Computed values

compound & symmetry & system & theory & remark & result & observed \\
\hline
CsBiSTe & R3m & - & r2SCAN meta-GGA & - & bulk modulus 32 GPa & - \\
HfSe₃ & No. 11 & nanosheet, number of layers: 1 & r2SCAN+D3(BJ) & - & electron affinity 4.82 eV & - \\
ordered CdS₀.₃₇₅Se₀.₃₇₅Te₀.₂₅ & No. 6 & Se_S× (site 2 of 2), 32-site supercell & DFT (PBEsol) & - & calculated widest gap near the Fermi level 0.374 eV; calculated gap between filled and empty levels 0.374 eV & - \\
Ti4C2PSe & P-6m2 & (11-20) surface, 8.0 Å film & r2SCAN meta-GGA & - & density of states within about 0.2 eV of the Fermi level 0.453 states/eV per atom & - \\
CsNaZnS₂ & No. 15 & - & DFT (PBEsol) & - & calculated smallest direct gap 2.468 eV & - \\
RhAu₇ & No. 225 & Ga_Au (next to 12 Au), substitution level 1/28 & r2SCAN meta-GGA & - & density of states within about 0.4 eV of the Fermi level 0.531 states/eV per atom & - \\
(110) SrCa₂Au surface & No. 99 & d_slab = 5.3 Å & HSE12s+SOC & - & work function 2.62 eV & - \\
Mg₃Zr₄ & - & thin film exposing the (101) face, ≈9-Å-thick layer, film plane {771} in the underlying cubic frame & vdW-DF3-opt2 & - & work function 3.63 eV & - \\
CN & Pnnm & Ni substituting for N, 1 in 24 & DFT (PBEsol) & - & substitution energy 4.30 eV & - \\
Ta₂O₅ & No. 59 & Cr_Ta, 12.5% Cr doping & HSE06 hybrid DFT & - & calculated widest gap near the Fermi level 2.301 eV; calculated gap between filled and empty levels 2.301 eV; net spin moment of the cell 1 μB & undoped Ta2O5 (phase not stated): band gap 3.9 eV \\
TiNiSb & F-43m & (110) surface, 12.5 Å film & r2SCAN meta-GGA & - & surface energy 1.15 J/m2 & - \\
Mo₂Ga₂C & No. 194 & - & DFT-LDA & doubtful: it includes the strain energy of another functional's geometry & energy of formation -0.20 eV/atom & - \\